compound	space group	system	functional	result
α-scandium	-	-	rVV10	DOS near EF (about ±0.2 eV) 2.038 states/eV per atom; average Fermi velocity 2.290 10⁵ m/s
vacancy-ordered double perovskite rubidium hexachlorotellurate	Fm-3m, no. 225	-	DFT (LDA)	mh* (harmonic average over directions) 1.421 m_0
zirconium molybdate	-	free-standing 2D crystal, in-plane uniaxial ε = +3.2%, ⊥ shortest lattice translation	DFT (PBEsol)	me* 0.62 m_0
Mg3CuO4	Pm-3m, no. 221	+0.5% isotropic strain within the (001) plane	DFT (PBEsol)	atomic volume 9.4 A^3/atom
Ti2CN	P4/mmm	-	SevenNet-l3i5 (machine-learned potential)	elastic modulus C44 152.5 GPa
zirconium titanate	Cmmm, no. 65	+2.25% strain along [010], no Poisson relaxation	DFT (PBEsol)	mh* (harmonic average over directions) 2.167 m_0; strain-induced change in total energy 7.199 meV per atom; uniaxial stress (tension positive) 9.099 GPa
RbCaBr2I	Pmma, no. 51	-	AM05	E_form -2.09 eV/atom
AuSbSSe	R3m, no. 160	pressurized to 3 GPa	SevenNet-0 (machine-learned potential)	atomic volume 26.4 A^3/atom